Compound  Space group  System  Method  Remark  γ_surf [J/m^2]
Mn2Co3Al (010)  Cmmm  slab thickness = 5.9 Å  r2SCAN meta-GGA  doubtful  2.7
Ta2SnO6 (110)  C2/m  slab thickness = 10.6 Å  HSE06 hybrid DFT  -  0.5
TiIr3 (0001)  P6_3/mmc  slab thickness = 8.8 Å  r²SCAN+SOC  -  2.5
Pd2AsTe  P-6m2  (11-20) surface, 6.0 Å film  HSE06 hybrid DFT  doubtful: it includes the strain energy of another functional's geometry  0.5
MoPt3 (100)  I4/mmm  slab thickness = 7.7 Å  HSE06 hybrid DFT  doubtful: it includes the strain energy of another functional's geometry  2.5
ScFe4Si2 (001)  P4_2/mnm  slab thickness = 9.3 Å  DFT-LDA  doubtful: it includes the strain energy of another functional's geometry  3.2
Ti3Ni3GeSi2  P-62m  (10-10) surface, 5.3 Å film  HSE06 hybrid DFT  doubtful: it includes the strain energy of another functional's geometry  2.9
lead(II) telluride (PbTe)  P6_3/mmc  (11-20) facet, slab thickness = 11.2 Å  r2SCAN meta-GGA  -  0.4
Ba2Pt2Al (11-20)  R-3m  slab thickness = 4.4 Å  r²SCAN+SOC  doubtful: it includes the strain energy of another functional's geometry  0.7
InNiO3 (001)  Pnma  slab thickness = 5.1 Å  r2SCAN meta-GGA  -  1.4
BaGa (11-20)  P6_3/mmc  slab thickness = 8.4 Å  r2SCAN meta-GGA  -  0.6
Hf4CuZn (101)  P4/mcc  slab thickness = 7.9 Å  DFT (PBEsol)  -  1.9
PdAg5  Cmmm  (010) surface, 12.0 Å film  HSE06 hybrid DFT  doubtful: it includes the strain energy of another functional's geometry  0.8
MnFe3Co2 (010)  Cmmm  slab thickness = 6.0 Å  r2SCAN meta-GGA  doubtful  2.7
SrFeB (100)  P4/nmm  slab thickness = 7.4 Å  DFT (PBEsol)  -  1.4
Fe2Co2Al7 (010)  C2/m  slab thickness = 11.1 Å  DFT (PBEsol)  -  2.2